Calculated properties

rev-vdW-DF2 predicts that the CH2C(CH)OH adsorbate on Ni(111) has a minimum bond length from adsorbed-species carbon to surface nickel of 1.91 Å, a maximum C-H bond length within the adsorbate of 1.14 Å, a longest C-C bond length in the adsorbate of 1.46 Å, an intra-adsorbate C–O bond length of 1.36 Å and an intra-adsorbate O–H bond length of 0.98 Å.